Simulation summary

With ωB97M-V/SMD//B3LYP-D4 with no outer waters, we obtain for [Fe(C<sub>2</sub>H<sub>5</sub>O<sub>7</sub>P<sub>2</sub>)(H<sub>2</sub>O)<sub>4</sub>]⁻(aq) (octahedral, quintet, ligand bound by 2 phosphoryl O, protonated at alcohol O and phosphoryl O; ligand, in any protonation state: 1-hydroxyethane-1,1-diphosphonate) a HOMO energy of -8.152 eV, a LUMO energy (may be a diffuse state) of 0.626 eV, a continuum solvation energy of -458.3 kJ/mol and a dipole moment (about the center of mass) of 21.80 D.
With ωB97M-V/SMD//B3LYP-D4 with no outer waters, we obtain for [VCl<sub>5</sub>(H<sub>2</sub>O)]⁻(aq) (geometry: octahedral, multiplicity: 2) a HOMO energy of -9.673 eV, a LUMO energy (may be a diffuse state) of -2.130 eV, a continuum solvation energy of -215.4 kJ/mol and a dipole moment (about the center of mass) of 6.51 D.
Calculations on the neutral complex [Ce(C<sub>6</sub>H<sub>5</sub>O<sub>7</sub>)(OH)(H<sub>2</sub>O)<sub>4</sub>] in water (square antiprismatic, singlet, ligand bound by 1 alcohol O and 2 carboxyl O, protonated at carboxyl O; ligand, in any protonation state: citrate) with ωB97M-V/SMD//B3LYP-D4 with no outer waters yield a HOMO energy of -9.700 eV, a LUMO energy (may be a diffuse state) of -1.282 eV, a continuum solvation energy of -336.3 kJ/mol and a dipole moment of 24.42 D.